Calculated properties

compound & case & theory & remark & Ge 3d5/2 binding energy (referenced to the vacuum level of the adsorbate-free surface, calibrated to one measured line) [eV] & Ge 3d5/2 relative binding energy (substrate line set to zero) [eV] \\
\hline
bare Ge(100), with buckled dimers (p(2×2)) & surface Ge atom (bonded to 3 Ge, and to Si of the adsorbate; 0.4 Å below the adsorbate-free surface's top heavy atom) beside reacted SiH2Cl2 (split into ClH2Si (on Ge) and Cl (on Ge)), coverage 0.78 per nm² & HSE06 ΔSCF on r2SCAN+rVV10 geometries & its lab check passed, but had no case like this; a 3p hole stands in for the 3d one; other products may be lower & 33.92 & 0.09 \\
H:Si$_{0.5}$Ge$_{0.5}$(100)-(2×1) with both atoms of every dimer singly H-terminated & surface Ge atom (bonded to H, Si and Ge, and to Si of the adsorbate; 0.1 Å above the adsorbate-free surface's top heavy atom) beside reacted SiCl2 (inserted into a surface Ge-Si bond), coverage 0.82 × 10¹⁴ cm⁻² & HSE06 ΔSCF on r2SCAN+rVV10 geometries & its lab check passed, but had no case like this; one random arrangement of the alloy; a 3p hole stands in for the 3d one; other products may be lower & 33.98 & 0.30 \\